Calculated properties

According to r2SCAN, interstitial He in alpha-Ta2C [P-3m1] has a binding energy of one added He atom of -4.49 eV, a volume that one added He atom takes up of 4.6 Å³ and a change of the cell's net moment with one He atom added of 0.00 μB.
At the r2SCAN level, Mg2Pd2Al [I4/mmm] shows a shear modulus of 38 GPa and a Young's modulus of 98 GPa.
At the r2SCAN level, YBiSc2(BO3)4 [No. 148] shows a formation energy of -2.97 eV per atom.
According to r2SCAN, La2ThScNi2 [Pmm2] has a bulk modulus of 48 GPa.
At the r2SCAN+rVV10 level, BiIn2Te4 [I4/m] shows a bulk modulus of 20 GPa.
At the r2SCAN level, the (11-21) surface of BaAg2Al3 [P6/mmm] shows a work function of 3.46 eV.
At the a learned potential, in random cells that it relaxed and DFT didn't level, Au5Zn [C2/m] (pair: Au Zn) shows an ordering energy by a learned potential, in cells that it relaxed and DFT didn't of 2 meV per atom.
At the r2SCAN level, Sr6Gd12Al12O41 [No. 8] shows a formation energy of -3.45 eV per atom.
At the r2SCAN level, KBaYH6 [No. 216] shows a net magnetic moment of 0.00 μB per atom.
According to r2SCAN, the (130) facet of Zr3As [No. 86] has a surface energy of 1.82 J/m².
At the r2SCAN level, a dilute O dopant in Sc3Hf11C13 [No. 166] shows a heat of solution of O on C's site of -8.14 eV, a heat of solution of O on C's site at saturation of -1.29 eV and a change of volume by one atom of O on C's site of -7.3 Å³.
At the r2SCAN level, TmNb3MoS8 [Cmcm] shows a bulk modulus of 83 GPa.